r²SCAN gives P on N's site at the threading mixed (a+c) dislocation in AlN (P63mc) (Burgers vector 1/3⟨11-23⟩, line along [0001], glide plane (1-100), lowest core structure found, one defect per 10.0 Å of line) a P nearest-neighbour distance at the dislocation core (q = 0) of 2.29 Å, a Löwdin Q(P), core site, charge state 0 of -0.45 e, a distance of the lowest-energy site from the dislocation core centre, charge state 0 of 3.7 Å and a Voronoi excess volume, before segregation, of its most favourable core site at charge 0 of 17.2 %.